Task: estimate the rev-vdW-DF2 result for RuCp2 adsorbed on Ru(10-15) precovered with 11.8 H per nm² (slab area 1.69 × 10⁻¹⁴ cm² per cell) (remark: this method missed its lab check on clean surfaces; an adsorbate's ring lies on the surface, and has nearly left its metal).
Answer: ΔE_ads (negative for stable adsorption) -2.27 eV

Q: What does HSE give for a Cr atom occupying a Ti lattice site in rutile TiO₂ (space group P4₂/mnm) (charge 0, spin 1, about C2 symmetry, nucleus: Ti with 6 O at 1.92 to 2.05 Å, 3.52 Å from the atom with the most spin, mean of 4 alike) (remark: not checked against measurements)?
A: The quadrupole coupling constant eQV_zz/h for titanium-47 is -19.3 MHz and the asymmetry parameter of the electric-field-gradient (EFG) tensor is 0.48.

Q: What does r²SCAN give for Ru substituting for Si at the coincidence interface of C54 TiSi2(001) with Ru(0001) (substituting on the most compressed Si site, one solute atom per 0.79 nm², matched at 1:3 surface cells, rotated by 29.9°, Ru strained by 2% and 1.4%, with a the shortest axis and c the longest) (remark: not checked against measurements; an idealized interface, with no sites tried inside the Ru)?
A: The energy change on moving the solute from a substitutional site in bulk TiSi₂ to the segregation site is -0.90 eV.

Q: What does r2SCAN+rVV10 on rescaled r2SCAN geometries give for interstitial Cl in TaSi2 (space group P6222) (another low site, Cl next to 5 Si and 2 Ta, host Si displaced off the lattice sites, 0.87 Å from the nearest ideal Si site) (remark: not checked against measurements)?
A: The site energy relative to the r2SCAN minimum, Cl surrounded by 6 Si and 2 Ta with displaced host Si, ZPE-uncorrected is 0.06 eV.

Q: What does PBEsol ΔSCF on r2SCAN+rVV10 geometries give for a C atom (in a molecule with no bond to the surface; bonded to 2 H, N and C; one of 2 alike) of intact adsorbed HNEt2 on α-cristobalite SiO₂(101) with 4.9 Q³ silanols/nm² (coverage = 0.61/nm2) (remark: its lab check passed, but had no case like this; at best metastable, as a reacted form is lower)?
A: The C 1s BE (vs. E_vac of the adsorbate-free surface, one-point calibration to experiment) is 291.42 eV.

Q: What does r2SCAN+rVV10//rev-vdW-DF2 give for the reaction Ir(EtCp)(cod)(g) + 13/12 HCHO(g) → Ir(s) + 13/6 cyclo[C(CHCH3)CHCHCHCH](g) + 11/12 CH4(g) + 13/12 H2O(g) (cod: 1,5-cyclooctadiene) (remark: this method missed its lab check, putting depositions too far uphill)?
A: The reaction energy without zero-point or thermal corrections is 0.14 eV, the Gibbs free energy of reaction at 200 °C and 1 bar partial pressure of each gas is -1.93 eV, the Gibbs free energy of reaction at 300 °C and 1 bar partial pressure of each gas is -2.32 eV and the Gibbs free energy of reaction at 400 °C and 1 bar partial pressure of each gas is -2.72 eV.

Q: What does PBEsol on HSE06 geometries give for a W atom occupying a Ga lattice site in β-Ga₂O₃ (charge +1, spin 1, on the Ga site with 6 O at a mean 2.00 Å, about C1 symmetry, nucleus: Ga with 6 O at 1.91 to 2.13 Å, 3.13 Å from the atom with the most spin)?
A: The ⁶⁹Ga quadrupole coupling constant is 9.07 MHz and the N↑ − N↓ in the atom's Voronoi cell is 0.019 electrons.

Task: estimate the r2SCAN + harmonic transition-state theory result for V_O defect in the interface region of Al₂O₃ on GaN(0001) (4.8 Å into the amorphous Al2O3 from interface 1, the Ga face, (0001), of GaN against Al2O3, total charge +2, reaction: H in the O vacancy + H on a nearby anion → the vacancy + H2) (remark: one path at one site in one model; only H's modes are counted, with one too many at the saddle; no tunnelling; not checked against measurements).
Answer: forward H/D kinetic isotope effect at 125 °C 2.8, forward H/D kinetic isotope effect at 400 °C 1.7, ratio of reverse rate constants for H and D, kr(H)/kr(D), at 125 °C 1.7 and ratio of reverse rate constants for H and D, kr(H)/kr(D), at 400 °C 1.5

Task: estimate the rev-vdW-DF2 result for the band of the Ga-O stretch of O bonded to Ga and W (one mode per cell) at the reacting site after the step O-H* + WF6 → O-WF5* + HF on amorphous InGaZnO₄ surface model (OH coverage = 6.9 nm⁻²) (computational cell 1.2 nm² in area) (remark: such values missed their lab check in r2SCAN+rVV10; one small patch, and a learned potential made the glass; the product may have lower forms; less sure, as it couples to atoms that were held).
Answer: harmonic wavenumber 435 cm-1

Task: estimate the r2SCAN on HSE06 geometries result for a complex of a Te atom occupying an As lattice site and a Ga vacancy defect in zinc-blende GaAs (space group F4̄3m) (charge 0, spin 1, about C3v symmetry, nucleus: Ga with 4 As at 2.45 to 2.46 Å, 4.82 Å from the atom with the most spin, mean of 6 alike) (remark: the ground state is unsure; probably depends on the cell's size).
Answer: N↑ − N↓ in the atom's Voronoi cell -0.001 electrons

Q: What does harmonic transition-state theory on r2SCAN+rVV10//rev-vdW-DF2 give for splitting of chemisorbed CH₃CCH₂ into adsorbed CH₂CCH₂ and a hydrogen adatom on Al-terminated NiAl(100) (remark: the same calculation in rev-vdW-DF2 missed its lab check on barriers)?
A: The 200 °C forward rate constant, log10(k/s⁻¹) is 3.3, the 300 °C forward rate constant, log10(k/s⁻¹) is 4.9, the 400 °C forward rate constant, log10(k/s⁻¹) is 6.1 and the log10 kb (s⁻¹ per site, unit coverages) at 300 °C is 0.2.

Task: estimate the r²SCAN result for a Ga atom (bonded to 5 O; 2.32 Å from the defect) at an O vacancy with two H 3.5 and 4.1 Å away (charge 0; as two H on metals; the missing O was bonded to 1 In and 2 Ga; the metals nearest to the vacant site are Ga at 2.0 Å, In at 2.0 Å, Ga at 2.3 Å, In at 3.0 Å and In at 3.5 Å) in In-Ga-O in the amorphous phase (In:Ga at. ratio 1:2) (remark: such values missed their lab check; a learned potential made the glass).
Answer: ⁷¹Ga QCC (C_Q) -20.4 MHz and EFG tensor asymmetry 0.63

Q: What does PBE0-D3(BJ) on r2SCAN+rVV10 geometries give for the reaction W-O + H2 → W-H + H-O of one molecule with one W-O bond in vitreous WO₃ (one bond chosen as representative, 1.83 Å long, coordination 6 O at the attacked W and 2 W at the leaving O, angle at that O 112°) (remark: a learned potential made the glass; its cells are open ones, with large voids)?
A: The calculated Eg (Γ point, unreacted cell without the molecule) is 4.34 eV and the calculated Γ-point band gap of the supercell in the pre-reaction complex is 4.34 eV.

Task: estimate the ωB97X-D3(BJ) result for gaseous Y(OH)(OEt)2⁺ (doublet, cation of: diethoxo(hydroxo)yttrium).
Answer: q_Hirshfeld(Y) 1.10 e, hydroxo ligand Hirshfeld charge q(OH) -0.25 e, least positive Hirshfeld charge on one ethoxo ligand -0.19 e, most positive Hirshfeld charge on one ethoxo ligand 0.35 e, Hirshfeld spin on Y 0.01 and Hirshfeld Nα − Nβ for the hydroxo ligand 0.01

Task: estimate the LAK on r2SCAN geometries result for an O atom (bonded to 3 Ga; 3.86 Å from the defect) at an O vacancy with one H 3.0 Å away (charge -1; as H on metal; the missing O was bonded to 3 Ga; the metals nearest to the vacant site are Ga at 1.4 Å, Ga at 1.7 Å, Ga at 2.2 Å, Ga at 3.5 Å and Ga at 3.5 Å) in amorphous In-Ga oxide (In:Ga = 1:5) (remark: such values missed their lab check; a learned potential made the glass; metals trap two of the electrons, and in HSE06 such forms are almost never as stable as charge +1; includes a lasting rearrangement of the glass).
Answer: oxygen-17 quadrupolar coupling C_Q 4.59 MHz

Q: What does r²SCAN give for ZrN (space group Fm3̄m) (under uniaxial tension along [210], all other stress components relaxed)?
A: The separation of the zirconium–nitrogen neighbours most extended by the load at 12.5% applied tensile strain is 2.506 Å, the separation of the zirconium–nitrogen neighbours most extended by the load at 15% applied tensile strain is 2.560 Å, the separation of the zirconium–nitrogen neighbours most extended by the load at 17.5% applied tensile strain is 2.618 Å and the separation of the zirconium–nitrogen neighbours most extended by the load at 20% applied tensile strain is 2.678 Å.

Task: estimate the r2SCAN+rVV10 result for a C atom (in C9H17HfN2; bonded to 3 H and N; one of 4 alike) of reacted HfCp(NMe2)3 (split into C9H17FHfN2 (with F from the slab, with no bond to the surface) and C2H6N (on Si)) on Si(100)-(2×1) with the dangling bond of every dimer atom saturated by one F (coverage = 0.85/nm2) (remark: other products may be lower).
Answer: length of the shortest carbon–hydrogen bond 1.09 Å, C-H bond length (max) 1.10 Å, C-N bond distance 1.44 Å and z coordinate relative to the highest non-hydrogen atom of the slab without adsorbate 2.9 Å

Task: estimate the r2SCAN+rVV10 result for Ca-doped monoclinic Hf₀.₇₅Zr₀.₂₅O₂ (P21/c) with Ca on 6.25% of cation sites and charge-compensating vacancies on 3.12% of O sites (fully relaxed Hf₂₃Zr₇Ca₂O₆₂ supercell, one special quasi-random structure).
Answer: beta angle of the monoclinic unit cell 99.2 ° and unit-cell volume per cation site 34.75 Å³

Q: What does BEEF-vdW on rev-vdW-DF2 geometries give for an ordered monolayer of the phosphonic acid C8H19O3P (R-PO(OH)2 → RPO3H* + ½ H2, R = octyl) on bare TiC(100) (3.57 molecules per nm², 1 per cell) (remark: this kind of calculation missed its lab check; such changes were mostly too negative)?
A: The work function shift relative to the uncoated surface is -0.04 eV.

Q: What does r2SCAN ΔSCF on HSE06 geometries give for an O atom (bonded to 3 Al at 1.77 to 1.86 Å; 2.4 Å from the defect's centre; 2.9 Å into the amorphous Al2O3 from the interface) at an O vacancy (charge -2; 5.2 Å into the amorphous Al2O3 from the interface) in a stack of amorphous Al₂O₃/amorphous SiO₂ heterostructure (remark: atoms' shifts narrowly missed their lab check; one small model of the interface)?
A: The change in the same atom's O 1s binding energy on introducing the defect is -0.82 eV.

Task: estimate the PBEsol on r2SCAN geometries result for vacancy-mediated Co diffusion in AlOs (space group Pm3̄m) (substituting for Os, as a complex with a vacant Os site) (remark: the same calculation in r2SCAN missed its lab check; an upper bound).
Answer: Ea for diffusion at constant cv 2.88 eV

Task: estimate the PBEsol + non-self-consistent spin-orbit coupling on rescaled r2SCAN geometries result for a free-standing 0.44 nm thick (10-10) film of Pt2Al3 (space group P-3m1) (4 atomic layers, both faces Al-terminated, 300 K, current along [0001]) (remark: not checked against measurements; very sensitive to the Fermi level).
Answer: width-normalised ballistic conductance for a chemical potential shift of -0.2 eV 0.669 G₀/nm, width-normalised ballistic conductance for a chemical potential shift of -0.1 eV 0.460 G₀/nm, width-normalised ballistic conductance for a chemical potential shift of +0.1 eV 0.861 G₀/nm and width-normalised ballistic conductance for a chemical potential shift of +0.2 eV 0.848 G₀/nm

Task: estimate the GGA-PBEsol result for Ruddlesden-Popper-type Sr₄Ti₃O₁₀ with hafnium substituting for 2 of the titanium atoms in 2 formula units (lowest-energy arrangement found, stress-free relaxation, SG P21/c, a ≤ b per the ideal Ruddlesden-Popper cell, single domain at 0 K with strain fixed) (remark: the same calculation in r2SCAN+rVV10 missed its lab check; the Ruddlesden-Popper cell can't hold tilts that may lower it; seems to include a switch that may be irreversible).
Answer: ΔD/(ε0 ΔE) along b between E = ±1 MV/cm 157, field-induced polarization along b at 1 MV/cm 13.84 μC/cm2 and energy-storage density W at E = 1 MV/cm (E ∥ b) 5.51 J/cm³

Q: What does DD-PBE0 on HSE06 geometries give for a complex of a Ti atom occupying a Hf lattice site and an O vacancy defect in zircon-type HfSiO₄ (charge -2, spin 1, about Cs symmetry, nucleus: Ti with 6 O at 2.21 to 2.55 Å, part of the defect and with the most spin) (remark: transition-metal guests' couplings missed their lab check; much of the isotropic part may be the PAW potential's error; the orbital term is left out, and may be large)?
A: The ⁴⁷Ti Fermi contact term a_iso is 37.1 MHz.

Task: estimate the r2SCAN on r2SCAN+rVV10 geometries result for the reaction Si-OH + CH3OH → Si-OCH3 + H2O of one molecule with one Si-OH bond in amorphous SiO₂ containing one OH for every six silicon atoms (simulated as Si₃₆O₇₅H₆) (at a representative 1.61 Å Si–O bond, with the attacked Si coordinated by 4 O, and the leaving O by 1 H and 1 Si at 123° to that bond) (remark: barely checked against measurements; the glass is a bond-switching model; other bonds change too; probably about 0.2 eV too low, to judge by coupled cluster on molecules; includes the molecule's move from another atom, where it may react more easily).
Answer: barrier to reaction from the molecule's energetically most favourable state beside the bond 1.73 eV

Q: What does harmonic transition-state theory on rev-vdW-DF2 give for the reaction Rh(EtCp)(chd)* → Rh(EtCp)* + chd* on Rh(211) precovered with 1.1 (EtCp) per nm² (1.78 nm² cell, chd: 1,3-cyclohexadiene) (remark: this method missed its lab check on clean surfaces' barriers; DFT didn't follow the whole path; may be too fast, as any rise to the separated fragments isn't counted)?
A: The log10 of the unblocked reaction probability per gas-surface encounter at 300 °C (no blocking by the layer) is 0.0.

Q: What does HSE give for Be on Ga's site next to Fe on Ga's site in wurtzite GaN (space group P63mc) (in its lowest form at each charge) (remark: not checked against measurements)?
A: The relaxation volume of the defect with charge -1, electron chemical potential at the VBM is -6.1 Å³, the relaxation volume (charge state -1, electron reservoir at the CBM) is -12.2 Å³, the strain derivative of the defect formation energy, dE_f/dε, for biaxial tension in the (001) plane, q = -1, EF at the VBM is 135 meV/%, the minimum ∂E_form/∂ε over orientations, uniaxial tension along [100] with lateral relaxation, charge state -1, Fermi level at Ev is 45 meV/% and the strain coefficient of the formation energy (tension positive) for uniaxial loading along [100] with free lateral relaxation, most positive over orientations, charge -1, Fermi level at EV is 48 meV/%.

Task: estimate the r²SCAN result for an O atom (bonded to 1 In, 1 Ga and 2 Zn; 3.59 Å from the defect) at an O vacancy holding two H (charge 0; as two H on metals; the missing O was bonded to 3 In and 1 Ga; nearest metals In at 2.1 Å, Ga at 2.2 Å, In at 2.4 Å, In at 2.4 Å and Ga at 3.7 Å) in amorphous mixed oxide of indium, gallium and zinc in the atomic proportions 3:2:1 (remark: such values missed their lab check; a learned potential made the glass; the sign means little, as η is near 1).
Answer: oxygen-17 quadrupolar coupling C_Q 3.06 MHz and EFG tensor asymmetry 0.96

Task: estimate the rev-vdW-DF2 on r2SCAN+rVV10 geometries result for the reaction P=O + H2 → P(H)-OH of one molecule with one P=O bond in phosphosilicate glass (PSG) with P:Si = 1:8 (Si₃₂P₄O₇₄ model) (single site picked for low TS energy, d(P=O) = 1.45 Å, attacked P coordination 4 O, double-bond O coordination 1 P) (remark: the same calculation in r2SCAN+rVV10 missed its lab check on reaction energies; the glass is a bond-switching model).
Answer: energy of reaction from the separated gas molecule and glass, negative when energetically favored 0.52 eV

Q: What does HSE give for substitutional defect Ta_Se in an unsupported 2H-WSe₂ sheet one monolayer thick (remark: such sites, shapes and spins missed their lab check)?
A: The N_↑ − N_↓ (q = +1) is 0.0 μB, the minimum Ta–W distance for defect charge +1 is 2.59 Å, the q_Bader(Ta), charge state +1 is 0.90 e, the N_↑ − N_↓ (q = 0) is 1 μB, the minimum Ta–W distance for defect charge 0 is 2.60 Å and the q_Bader(Ta), charge state 0 is 0.82 e.

Q: What does rev-vdW-DF2 give for the dissociation C₂H₂* → CHC* + H* on the mixed Ru/Si-terminated RuSi(110) surface (CsCl structure) precovered with 9.3 SiCl per nm² (slab area 0.97 × 10⁻¹⁴ cm² per cell) (remark: this method missed its lab check on clean surfaces' barriers; the layer has a lower arrangement that the search missed; the surface itself rearranges; the layer rearranges into a lower form than its reference; the top lies below the separated reactants or products)?
A: The TS energy shift, covered minus clean surface, gas-referenced is 1.00 eV.

Q: What does HSE give for a complex of an Al atom occupying a B lattice site and a Be atom occupying a B lattice site in h-BN (at the measured lattice, charge 0, spin 1/2, about C1 symmetry, nucleus: N with 2 B at 1.41 Å and 1 Be at 1.55 Å, 2.55 Å from the atom with the most spin)?
A: The principal component of A(¹⁴N) with the smallest absolute value is 4.15 MHz, the ¹⁴N A-tensor eigenvalue of intermediate magnitude is 4.34 MHz, the largest-magnitude principal value of the ¹⁴N hyperfine tensor is 14.6 MHz and the core-polarization contribution to the ¹⁴N isotropic hyperfine coupling constant is -3.19 MHz.